Computed values

Q: What does r²SCAN give for a P substitutional on S in In2 Nb1 S6 Ta2 (C2) (on 1 of 18 sublattice sites)?
A: The electronic density of states near the Fermi level (within about 0.4 eV) is 0.322 states/eV per atom.

Task: estimate the GGA-PBEsol result for a Mn substitutional on Ni in Ga1 Ni1 Zr4 (I422) (on 1 of 4 sublattice sites).
Answer: electronic density of states near the Fermi level (within about 0.4 eV) 1.167 states/eV per atom, spin polarisation near the Fermi level -2.26 %, M_tot per cell 1.192 μ_B and largest on-site spin moment 1.549 μ_B

Q: What does GGA-PBEsol give for a neutral N vacancy (site 4 of 4) in Zr7TiN8 (P4/mmm) (32-atom cell)?
A: The electronic density of states near the Fermi level (within about 0.4 eV) is 0.371 states/eV per atom.

Task: estimate the r²SCAN result for Hf3 V1 Zn8 (Cm).
Answer: electronic density of states near the Fermi level (within about 0.4 eV) 0.455 states/eV per atom, spin polarisation near the Fermi level -10.21 % and largest on-site spin moment 2.648 μ_B

Task: estimate the SCAN result for La3PbC (Pm-3m).
Answer: electronic density of states near the Fermi level (within about 0.4 eV) 0.524 states/eV per atom

Q: What does GGA-PBEsol give for a neutral Pt-on-Hf antisite in HfPtPd2 (Cmcm) (32-atom cell)?
A: The electronic density of states near the Fermi level (within about 0.4 eV) is 0.429 states/eV per atom.

Task: estimate the r²SCAN result for a neutral Ga vacancy in Ga1 Ge7 Ti4 (C2) (48-atom simulation cell).
Answer: electronic density of states near the Fermi level (within about 0.4 eV) 0.344 states/eV per atom

Task: estimate the r2SCAN+rVV10 result for a neutral Ti-on-Ta antisite in Ti5TaIr2 (P-4m2) (32-atom cell).
Answer: electronic density of states near the Fermi level (within about 0.4 eV) 1.122 states/eV per atom

Q: What does r2SCAN+SOC give for As1 Ru5 Ta2 (Pbam)?
A: The electronic density of states near the Fermi level (within about 0.4 eV) is 0.456 states/eV per atom.

Task: estimate the mBEEF result for Mg6LaSc (P4/mmm).
Answer: electronic density of states near the Fermi level (within about 0.4 eV) 0.512 states/eV per atom

Task: estimate the HSE06 result for Sr2Au4ZnSi3 (C222).
Answer: electronic density of states near the Fermi level (within about 0.4 eV) 0.329 states/eV per atom

Q: What does r²SCAN give for a neutral Ge vacancy (5-fold site) in Ba2 Ge3 Ni1 Pt4 (P-4m2) (30-atom simulation cell)?
A: The electronic density of states near the Fermi level (within about 0.4 eV) is 0.703 states/eV per atom.

Task: estimate the HSE06 result for P1 Rh1 Zr1 (Pnma).
Answer: electronic density of states near the Fermi level (within about 0.4 eV) 0.155 states/eV per atom

Task: estimate the HSE06 result for Mn1 Ni4 Pd1 (P-1).
Answer: electronic density of states near the Fermi level (within about 0.4 eV) 0.258 states/eV per atom, spin polarisation near the Fermi level -24.24 % and largest on-site spin moment 3.989 μ_B

Q: What does optB86b-vdW give for Ba1 Ge3 Mg4 (P4/mmm)?
A: The electronic density of states near the Fermi level (within about 0.4 eV) is 0.182 states/eV per atom.

Q: What does GGA-PBEsol give for a Mg substitutional on Pd in B1 Pd2 (Pnnm) (on 1 of 16 sublattice sites)?
A: The electronic density of states near the Fermi level (within about 0.4 eV) is 0.250 states/eV per atom.